DFT results

When NO/Mo(110) (surface cell area 1.12 nm²) is calculated with RPBE//rev-vdW-DF2, the adsorption energy per adsorbate averaged over the adlayer, 0.9 per square nanometre, negative if bound is -2.97 eV, the adsorption energy per adsorbate averaged over the adlayer, 3.6 per square nanometre, negative if bound is -3.03 eV, the adsorption energy per adsorbate averaged over the adlayer, 5.3 per square nanometre, negative if bound is -2.83 eV, the adsorption energy per adsorbate averaged over the adlayer, 7.1 per square nanometre, negative if bound is -2.56 eV, the adsorption energy per adsorbate averaged over the adlayer, 8.9 per square nanometre, negative if bound is -2.27 eV and the adsorption energy per adsorbate averaged over the adlayer, 10.7 per square nanometre, negative if bound is -2.11 eV.

We ran RPBE//rev-vdW-DF2 on 1,3-cyclohexadiene adsorbed on Ru(101̄1) (1.59 nm² cell, chd: 1,3-cyclohexadiene) (remark: not checked against measurements) and found that its adsorption energy per adsorbate averaged over the adlayer, 1.3 per square nanometre, negative if bound is -0.87 eV, its adsorption energy per adsorbate averaged over the adlayer, 1.9 per square nanometre, negative if bound is -0.90 eV and its adsorption energy per adsorbate averaged over the adlayer, 3.8 per square nanometre, negative if bound is 0.04 eV.

When 1,3-cyclohexadiene adsorbed on Ir(111) (1.61 nm² cell, chd: 1,3-cyclohexadiene) is calculated with RPBE//rev-vdW-DF2 (remark: not checked against measurements; at best metastable in rev-vdW-DF2; a forced packing, past saturation), the adsorption energy per adsorbate averaged over the adlayer, 4.3 per square nanometre, negative if bound is 0.85 eV and the adsorption energy per adsorbate averaged over the adlayer, 5.6 per square nanometre, negative if bound is 2.40 eV.

When CO/Rh(111) (surface cell area 1.01 nm²) is calculated with optB88-vdW//rev-vdW-DF2, the adsorption energy per adsorbate averaged over the adlayer, 1.0 per square nanometre, negative if bound is -2.00 eV, the adsorption energy per adsorbate averaged over the adlayer, 4.0 per square nanometre, negative if bound is -1.97 eV, the adsorption energy per adsorbate averaged over the adlayer, 6.0 per square nanometre, negative if bound is -1.95 eV, the adsorption energy per adsorbate averaged over the adlayer, 7.9 per square nanometre, negative if bound is -1.93 eV, the adsorption energy per adsorbate averaged over the adlayer, 9.9 per square nanometre, negative if bound is -1.86 eV and the adsorption energy per adsorbate averaged over the adlayer, 11.9 per square nanometre, negative if bound is -1.81 eV.

When an adlayer of CH3 on Mo/Si-terminated tetragonal MoSi2(110) (1.25 nm² cell) is calculated with rev-vdW-DF2 (remark: not checked against measurements; lies above a mixture of thinner and denser layers in rev-vdW-DF2), the adsorption energy per adsorbate averaged over the adlayer, 3.2 per square nanometre, negative if bound is -2.01 eV.